Crystal; System; Functional; Remark; Result
sinoite (Si2N2O); N-on-O antisite defect, overall spin moment 2 μB when the defect charge is +1, 1 μB when it is 0, metastable arrangement when it is 0; HISS; this method missed its lab check; "(1+/0) CTL above the VBM 0.72 eV; (1+/0) CTL below the CBM 6.71 eV"
one Sr interstitial in phosphorus-doped silica glass with one P per eight Si; ground-state site in each structural model, averaged over models; DD-PBE0 on r2SCAN geometries; "not checked against measurements; the glass is a bond-switching model; a charge between them is left out, as it didn't stay on the guest"; (2+/0) CTL above the VBM 6.15 eV